Calculated properties

r²SCAN+rVV10 gives I4/mcm Co2B(101) on Pm-3m Ti3AlN(110) a work of separation of 4.74 J m-2, a shortest nearest-neighbor distance across the interface of 2.25 Å and a junction contact potential of 1.11 eV.

r²SCAN+rVV10 gives cubic Fe (111) on top of cubic Rb$_{2}$SnCl$_{6}$ (111) (remark: this method failed a lab check: work of separation) a work of separation of 1.41 J m-2.

r²SCAN+rVV10 predicts that Ag (111) in contact with TeO$_{2}$ (100) (remark: this method failed a lab check: a work of adhesion's change between two substrates) has a work of separation of 0.370 J m-2, a work of adhesion (limited to the metal's work of cohesion) of 0.371 J m-2 and a Young contact angle θ$_{Y}$ of 134 degrees.

r²SCAN+rVV10 predicts that tetragonal TaMoN (001) on top of cubic TiN (100) has a work of separation of 3.33 J m-2, a shortest nearest-neighbor distance across the interface of 2.13 Å and a junction contact potential of -0.151 eV.

r²SCAN+rVV10 predicts that cubic Pd (110) on top of cubic BP (110) (remark: this method failed a lab check: work of separation) has a work of separation of 3.00 J m-2.

r²SCAN+rVV10 gives orthorhombic ZrSi$_{2}$ (010) on top of tetragonal Nb$_{5}$Si$_{3}$ (110), fit 2 a work of separation of 4.13 J m-2, a shortest nearest-neighbor distance across the interface of 2.45 Å and a junction contact potential of 1.38 eV.

r²SCAN+rVV10 gives Li (110) in contact with Mo$_{2}$C (110) a work of separation of 2.40 J m-2, a work of adhesion (limited to the metal's work of cohesion) of 1.10 J m-2, a Young contact angle θ$_{Y}$ of 0 degrees and an interfacial spacing d of 1.51 Å.

r²SCAN+rVV10 gives cubic Pt (100) on top of hexagonal GaN (10$\bar{1}$0) (remark: this method failed a lab check: work of separation) a work of separation of 2.95 J m-2.

r²SCAN+rVV10 gives trigonal CaZn$_{2}$As$_{2}$ (0001) on top of cubic HfO$_{2}$ (111) a work of separation of 0.543 J m-2, a shortest nearest-neighbor distance across the interface of 2.04 Å and a dipole-induced potential shift at the interface of 0.832 eV.

r²SCAN+rVV10 predicts that cubic LaPd$_{3}$ (100) on top of cubic Cu (111), fit 3 has a work of separation of 3.15 J m-2, a shortest nearest-neighbor distance across the interface of 2.47 Å and a junction contact potential of -0.113 eV.

r²SCAN+rVV10 predicts that Im-3m V(100) on Cmcm ZrSi2(010), fit 2 has a work of separation of 4.73 J m-2, a shortest nearest-neighbor distance across the interface of 2.38 Å and a junction contact potential of -1.38 eV.

r²SCAN+rVV10 gives Pm-3m PrHg(111) on P63/mmc Ru(0001) a work of separation of 2.97 J m-2, a shortest nearest-neighbor distance across the interface of 2.53 Å and a junction contact potential of -2.50 eV.

r²SCAN+rVV10 predicts that P4/nmm CaHCl(001) on P63mc ZnO(10-10), fit 2 has a work of separation of 0.355 J m-2, a shortest nearest-neighbor distance across the interface of 2.54 Å and a dipole-induced potential shift at the interface of -0.541 eV.

r²SCAN+rVV10 gives hexagonal GaN (10$\bar{1}$0) on top of orthorhombic Na$_{2}$PtO$_{2}$ (011) a work of separation of 1.68 J m-2, a shortest nearest-neighbor distance across the interface of 2.10 Å and a dipole-induced potential shift at the interface of 3.86 eV.

r²SCAN+rVV10 gives tetragonal AlInAs$_{2}$ (100) [zincblende (110)] on top of rhombohedral BaGeF$_{6}$ (11$\bar{2}$0) a work of separation of 0.203 J m-2, a shortest nearest-neighbor distance across the interface of 2.71 Å and a dipole-induced potential shift at the interface of 0.173 eV.

r²SCAN+rVV10 predicts that F-43m GaAs(110) on R-3m SrCN2(01-12) has a work of separation of 0.911 J m-2, a shortest nearest-neighbor distance across the interface of 2.18 Å and a dipole-induced potential shift at the interface of 2.75 eV.